Computed values

Within AM05, the (001) face of rock-salt strontium monosulfide [Fm-3m] (9.0-Å-thick slab) (remark: doubtful: it includes the strain energy of another functional's geometry) is found to have a γ_surf of 0.43 J/m^2.
The (010) face of CuNiZr2 [P21/m] (4.1-Å-thick slab) was studied in HSE (remark: doubtful: it includes the strain energy of another functional's geometry), where its γ_surf equals 1.79 J/m^2.
Within GGA-PBEsol, the (001) face of WNb [P4/nmm] (12.9-Å-thick slab) is found to have a γ_surf of 3.19 J/m^2.
Within PET-OMat-S+D3(BJ) (machine-learned potential), the (010) surface of LiMgCl2Br [P21/m] (5.6 Å film) is found to have a γ_surf of 0.43 J/m^2.
The (11-20) face of Sc2N [R-3m] (4.8-Å-thick slab) was studied in GGA-PBEsol, where its γ_surf equals 1.86 J/m^2.
Within GGA-PBEsol, the (101) face of ZrMgN2 [I41/amd] (12.0-Å-thick slab) is found to have a γ_surf of 1.63 J/m^2.
The (11-20) face of AlZn4Pt2Si [P-6m2] (10.4-Å-thick slab) was studied in BLYP (remark: doubtful: it includes the strain energy of another functional's geometry), where its γ_surf equals 0.75 J/m^2.
Within WC, the (010) face of Co2Cr [Cmcm] (12.8-Å-thick slab) (remark: doubtful: it includes the strain energy of another functional's geometry) is found to have a γ_surf of 3.75 J/m^2.
Within MACE-MPA-0 (machine-learned potential), the (11-20) surface of LaAuZnAs2 [P3m1] (8.6 Å film) is found to have a γ_surf of 0.69 J/m^2.
Within r²SCAN, the (110) surface of Nb2IrPd [P4/mmm] (6.0 Å film) is found to have a γ_surf of 2.39 J/m^2.
The (100) face of SnGa2ZnSr [Imm2] (4.5-Å-thick slab) was studied in r²SCAN+SOC, where its γ_surf equals 0.66 J/m^2.
The (001) face of LaCa2SbO6 [P21/c] (16.5-Å-thick slab) was studied in r²SCAN (remark: doubtful: the cells may differ in a second way, such as a distortion that only some of them made, so their differences needn't come from the stated change), where its γ_surf equals 1.37 J/m^2.